Computed values

CaCdSe2 (P3m1) | r2SCAN+rVV10 | formation energy -1.42 eV per atom
Mg₂VB₅ (R3̄m, No. 166) | r2SCAN meta-GGA | formation energy -0.39 eV per atom
Ta₈Os₃Ir₅Be₃Al₃Sn₅ (R3m, No. 160) | r2SCAN meta-GGA | bulk modulus 201 GPa
AlF2 (Imma) | HSE06 hybrid DFT | theoretical least direct gap 1.77 eV
Hf₂Se₃ (Fddd, No. 70) | r2SCAN meta-GGA | formation energy -1.43 eV per atom
GaTi₁₇O₃₆ (Cmmm, No. 65) | r2SCAN meta-GGA | density 4.31 g/cm³ | energy above competing phases 33 meV/atom | cohesive energy 6.61 eV/atom | states at Fermi level 0.11 per eV per atom
LaLuO3 (R-3), (02-21) surface | r2SCAN meta-GGA | surface energy 0.85 J/m²
SnGe₂O₄ (Pbam, No. 55) | r2SCAN meta-GGA | formation energy -1.50 eV per atom
PdRuSbTe3 (Pm), (001) surface | r2SCAN+rVV10 | surface energy 0.79 J/m²
Nb₂PSe₂ (R3m, No. 160) | r2SCAN meta-GGA (remark: the magnetic order is undecided) | net magnetic moment 0.06 μB per atom
Hf2TiSi2 (P4/mbm), (201) surface | r2SCAN meta-GGA | work function 4.25 eV
Rb₁₆PbTi₁₅O₄₀ (Cm, No. 8) | r2SCAN+U | volume 16.9 Å³ per atom
Pt₃₃Te₃₁ (R3m, No. 160), non-spin-polarized | r2SCAN+rVV10 | volume 22.5 Å³ per atom
(001)-oriented Y₄ON surface (P2₁/m, No. 11) | PET-MAD, on structures that it relaxed and DFT didn't (remark: on the first side of (001), next to Y) | barrier to splitting adsorbed NH3 by a learned potential, which relaxed the structures 0.66 eV | transition-state energy for splitting NH3 by a learned potential, which relaxed the structures -0.36 eV | energy of NH3's fragments side by side by a learned potential, which relaxed the structures -2.88 eV
Nb₅MoSb₂ (P4₂/nnm, No. 134) | r2SCAN meta-GGA | formation energy -0.32 eV per atom
BiRuS (Pbca) | r2SCAN meta-GGA | shear modulus 83 GPa | Young's modulus 205 GPa
Ba3Ca2CuV3O13 (P63/m) | r2SCAN meta-GGA | net magnetic moment 0.00 μB per atom
(101̄0)-oriented CaZrBi₂ surface (P3̄m1, No. 164) | r2SCAN meta-GGA | adsorption energy of whole NH3 in r2SCAN -1.07 eV
Ca₃V₂O₈ (I4₁22, No. 98) | r2SCAN meta-GGA | shear modulus 33 GPa | Young's modulus 88 GPa
La12BiMg3Al5Se27 (P3), Se vacancy | r2SCAN, against HSE06's band edges | defect's deepest level, from the nearer band edge 0.76 eV
TaVAl2B8 (Pmma) | r2SCAN meta-GGA | net magnetic moment 0.00 μB per atom
Mo26Au (Im-3m) | r2SCAN meta-GGA | volume 15.7 Å³ per atom
Sc₅SbSe₅ (C2/m, No. 12) | r2SCAN, with faces that a learned potential relaxed and DFT didn't | formation energy of a 5 nm particle, from slabs that a learned potential relaxed and DFT didn't -1.625 eV per atom
Ta₃AgAl₂C (Fd3̄m, No. 227) | r2SCAN meta-GGA | formation energy -0.42 eV per atom
(NH₄)₃Ti₄O₆F₇ (C2, No. 5) | r2SCAN+rVV10 | formation energy -2.00 eV per atom
(0001)-oriented Nb₂AsSe₂ surface (P6₃/mmc, No. 194) | r2SCAN meta-GGA | surface energy 0.07 J/m²
ZrPt₅Si (P4/mmm, No. 123), neutral missing platinum atom | r2SCAN meta-GGA | change of the net moment by a vacancy 0.00 μB
CsGaTe2 (I4/mcm) | r2SCAN+rVV10, harmonic | lowest optical phonon at Γ (negative if imaginary) by r2SCAN 44 cm⁻¹ | highest phonon at Γ without the LO shift by r2SCAN 225 cm⁻¹ | lowest phonon among the waves that double the cell (negative if imaginary) by r2SCAN 27 cm⁻¹ | most imaginary phonon (negative, or 0 if there is none) by r2SCAN 0 cm⁻¹ | top of the phonon spectrum by r2SCAN 227 cm⁻¹ | mean phonon frequency by r2SCAN 103 cm⁻¹
(100)-oriented β-AuSe surface | r2SCAN+rVV10 | surface energy 0.25 J/m²
CsIrAs₂Se₆ (C2/m, No. 12) | rev-vdW-DF2 | volume 31.8 Å³ per atom
(321)-oriented GdGa₁₅As₁₆ surface (I4̄3m, No. 217) | r2SCAN meta-GGA (remark: perhaps lowered by a distortion) | surface energy 0.87 J/m²
IrPb (P6₃/mmc, No. 194) | DFT (PBEsol) | density 16.01 g/cm³ | energy above competing phases 303 meV/atom | states at Fermi level 0.48 per eV per atom